DFT results

| Compound | Space group | Functional | Result |
|---|---|---|---|
| Mn2PtI8 | C2/m, monoclinic | r2SCAN+U+rVV10 | average atomic basin volume of manganese from Bader analysis 16.0 Å^3; average atomic basin volume of platinum from Bader analysis 18.9 Å^3; average atomic basin volume of iodine from Bader analysis 45.0 Å^3 |
| MgMoO4 | C2/c | r2SCAN+rVV10 | average atomic basin volume of magnesium from Bader analysis 4.8 Å^3; average atomic basin volume of molybdenum from Bader analysis 9.1 Å^3; average atomic basin volume of oxygen from Bader analysis 14.0 Å^3 |
| Mo3MnB3 | Cmcm, orthorhombic | r²SCAN | average atomic basin volume of molybdenum from Bader analysis 12.8 Å^3; average atomic basin volume of manganese from Bader analysis 9.7 Å^3; average atomic basin volume of boron from Bader analysis 8.5 Å^3 |
| MgSe2 | R-3m, rhombohedral | r²SCAN | average atomic basin volume of magnesium from Bader analysis 6.3 Å^3; average atomic basin volume of selenium from Bader analysis 34.1 Å^3 |
| In2GaI5 | Cm, monoclinic | r2SCAN+rVV10 | average atomic basin volume of indium from Bader analysis 36.1 Å^3; average atomic basin volume of gallium from Bader analysis 14.9 Å^3; average atomic basin volume of iodine from Bader analysis 51.0 Å^3 |
| Pm6CrSi2S14 | P1, triclinic | r²SCAN | average atomic basin volume of promethium from Bader analysis 18.1 Å^3; average atomic basin volume of chromium from Bader analysis 11.3 Å^3; average atomic basin volume of silicon from Bader analysis 5.3 Å^3; average atomic basin volume of sulfur from Bader analysis 26.8 Å^3 |
| Ca4CuAg | C2/c, monoclinic | r²SCAN | average atomic basin volume of calcium from Bader analysis 20.4 Å^3; average atomic basin volume of copper from Bader analysis 44.6 Å^3; average atomic basin volume of silver from Bader analysis 57.7 Å^3 |
| CoSc6Se5 | C2/m, monoclinic | r²SCAN | average atomic basin volume of cobalt from Bader analysis 26.9 Å^3; average atomic basin volume of scandium from Bader analysis 11.6 Å^3; average atomic basin volume of selenium from Bader analysis 29.9 Å^3 |